DFT results

Q: What does PBEsol give for YbPtPb2 (space group P4/mmm)?
A: The frequency of the highest optical mode at Γ in the computed cell is 127.8 cm-1, the VRH Poisson's ratio is 0.339, the longitudinal wave velocity of the polycrystalline aggregate is 2.766 km/s, the shear sound speed (polycrystalline) is 1.364 km/s and the elastic-constant Debye temperature TD is 161.5 K.